- WTe₂ (tungsten telluride), two-dimensional crystal: PBEsol electron affinity 3.54 eV
- P₂Se₃ (diphosphorus triselenide), two-dimensional crystal, +2% uniaxial strain in its plane, at right angles to a shortest lattice vector, other dimensions held: HSEsol electron affinity 3.36 eV
- Zn₂NBr, two-dimensional crystal, +2% biaxial strain in its plane: PBEsol+SOC electron affinity 3.95 eV
- Sb4SeTe5, sheet, +1% biaxial strain in its plane: PBE electron affinity 4.58 eV
- SnGeBi₄Te₈, two-dimensional crystal, -1% uniaxial strain in its plane, at right angles to a shortest lattice vector: PBEsol (remark: doubtful) electron affinity 4.84 eV
- ScTeCl, two-dimensional crystal, +3.6% uniaxial strain in its plane, at right angles to a shortest lattice vector: HSE06 electron affinity 4.47 eV
- ZrHf3S8, sheet, on the lattice of ZrPb3S8: PBE+rVV10L electron affinity 5.07 eV
- BiSbS₃, two-dimensional crystal: PBE (remark: doubtful) electron affinity 5.33 eV
- SnO (stannous oxide), two-dimensional crystal, -3% uniaxial strain along a shortest lattice vector: LDA electron affinity 2.75 eV
- Hf2TiSnS8, sheet, +0.5% uniaxial strain in its plane, at right angles to a shortest lattice vector: HSEsol electron affinity 5.53 eV
- ordered W₀.₅Mo₀.₅Se₂, two-dimensional crystal: HSE06@PBE electron affinity 3.42 eV
- ordered In₀.₅Ga₀.₅Te, two-dimensional crystal: PBE electron affinity 4.06 eV